| crystal | symmetry | system | method | remark | formation energy from the elements [eV per atom] |
|---|---|---|---|---|---|
| TaSi3C4 | Amm2, #38 | - | revTPSS | doubtful: it includes the strain energy of another functional's geometry | -0.03 |
| Ta2NbW2Mo4 | C2/m, #12 | - | PET-OMAD-S (machine-learned potential) | - | -0.11 |
| CuCdGaS3 | Cm, #8 | P1 ordered phase, 57% dissimilar pairs | SevenNet-0 (machine-learned potential) | - | -0.57 |
| HfZr2Zn3 | I4/mmm, #139 | I4/mmm ordered phase, 67% dissimilar pairs | optPBE-vdW | doubtful: it includes the strain energy of another functional's geometry | -0.25 |
| GeSi5 | P2/c | - | optB88-vdW | doubtful: it includes the strain energy of another functional's geometry | 0.01 |
| SrRu2O6 | P-31m, #162 | - | AM05 | - | -1.44 |
| MgBePb4S6 | Cm, #8 | - | DFT (PBEsol) | - | -0.69 |
| Ti2TaNbRu2Al10 | I4/mmm, #139 | - | DFT-LDA | doubtful: it includes the strain energy of another functional's geometry | -0.32 |
| Mg2Cd3Se3Te2 | R3m, #160 | - | DFT (PBEsol) | - | -0.70 |
| UPdSb2 | P4/nmm, #129 | - | mBEEF | doubtful: it includes the strain energy of another functional's geometry | -0.41 |
| Co3Cu | Pmmn, #59 | - | MS-B86bl | doubtful: it includes the strain energy of another functional's geometry | 0.06 |
| VSn3S7Se | P3m1, #156 | - | SevenNet-l3i5 (machine-learned potential) | doubtful: it includes the strain energy of another functional's geometry | -0.42 |
| Cd4SSe2Te | R3m, #160 | - | DFT-LDA | - | -0.42 |
| FePt2Co | Pmmm | - | HSE06 hybrid DFT | - | -0.55 |
| PbHgTe2 | Amm2 | - | rev-vdW-DF2 | - | -0.10 |
| Zr3CrSe8 | P-3m1, #164 | - | rev-vdW-DF2 | - | -1.10 |